PBEsol ΔSCF on HSE06 geometries gives a Si atom (bonded to 1 H at 1.48 Å, 2 O at 1.64 to 1.65 Å and 1 Si at 2.31 Å; bonded to the added H; 0.2 Å into the Si0.75Ge0.25 from the interface) at interstitial H (charge 0; spin moment 1 μB; 0.6 Å into the amorphous SiO2 from the interface) in a stack of SiO2/Si0.75Ge0.25(001) strained to Si (remark: atoms' shifts narrowly missed their lab check; one small model of the interface; the alloy is an ordered stand-in; includes a wider rearrangement of the stack; the frozen core made Si's shifts 12% too large in test molecules) a Si 2p binding-energy shift excluding final-state screening, vs. the same atom with no defect of -0.18 eV and a Si 2p ΔBE, final-state part (with defect minus without, same atom) of -0.07 eV.
PBEsol ΔSCF on HSE06 geometries predicts that a Si atom (bonded to 2 Si at 2.37 to 2.50 Å and 1 Ge at 2.42 Å; 2.0 Å from the defect's centre; 2.1 Å into the Si0.5Ge0.5 from the interface) at a Ge vacancy (charge -1; spin moment 1 μB; 3.5 Å into the Si0.5Ge0.5 from the interface) in a stack of heteroepitaxial Si0.5Ge0.5 on Si(001) constrained to the substrate's in-plane lattice constant (remark: atoms' shifts narrowly missed their lab check; one small model of the interface; the frozen core made Si's shifts 12% too large in test molecules) has a Si 2p binding-energy shift excluding final-state screening, vs. the same atom with no defect of 0.19 eV.
PBEsol ΔSCF on HSE06 geometries predicts that a Si atom (bonded to 1 F at 1.62 Å, 1 O at 1.62 Å and 2 Si at 2.32 to 2.35 Å; bonded to the added F; 1.1 Å into the Si from the interface) at a regular Si-Si bond with added F (charge 0; spin moment 1 μB; 0.9 Å into the Si from the interface) in a stack of Si4O5N2/Si(001) interface (remark: atoms' shifts narrowly missed their lab check; one small model of the interface; a bond of the stack has broken; the frozen core made Si's shifts 12% too large in test molecules) has an initial-state part of ΔEB(Si 2p) w.r.t. the mean EB of interior sites in the Si with the defect absent of 1.02 eV and a ΔBE(Si 2p), final-state term, w.r.t. mean line inside defect-free Si of 0.68 eV.
PBEsol ΔSCF on HSE06 geometries gives a Si atom (bonded to 4 C at 1.87 to 1.95 Å; 3.0 Å from the defect's centre; 3.8 Å into the 4H-SiC from the interface) at a Si vacancy (charge -1; spin moment 1 μB; 2.2 Å into the 4H-SiC from the interface) in a stack of SiO2 on 4H-SiC(11-20) (remark: atoms' shifts narrowly missed their lab check; one small model of the interface; includes a wider rearrangement of the stack; atoms move off their sites; the frozen core made Si's shifts 12% too large in test molecules) an initial-state term of the Si 2p XPS chemical shift, measured from the mean peak position within the 4H-SiC of the defect-free model of -0.31 eV and a final-state term of ΔBE(Si 2p) vs. avg. BE inside defect-free 4H-SiC of 0.00 eV.